DFT results

r2SCAN meta-GGA gives Mg8Rh2Ag (space group No. 65) a reflectance (450 nm) of 58 %, a reflectance (550 nm) of 57 %, a reflectance (633 nm) of 59 % and a reflectance (650 nm) of 59 %.
r2SCAN meta-GGA predicts that TiV3Ru4 (space group No. 47) has an absorption of a small sphere in water (400 to 700 nm) of 6.8 μm²/μm³ and an absorption of a small sphere in water (700 to 1350 nm) of 4.1 μm²/μm³.